- monoclinic ZrO2 (P21/c) with uncompensated O vacancies on 6.25% of O sites, no external stress, supercell composition Zr32O60: GGA-PBEsol (remark: not checked against measurements) short lattice constant of the pseudocubic cell 5.118 Å, b_pc (a_pc ≤ b_pc ≤ c_pc) 5.209 Å, longest edge of the pseudocubic cell 5.271 Å
- monoclinic polymorph of ZrO2 (space group P21/c), epitaxially strained to the (111) plane of the polar phase at -1% biaxial strain, in its own lowest-energy orientation: r²SCAN (remark: not checked against measurements; the monoclinic phase is strongly distorted) short lattice constant of the pseudocubic cell 5.090 Å, b_pc (a_pc ≤ b_pc ≤ c_pc) 5.194 Å, longest edge of the pseudocubic cell 5.406 Å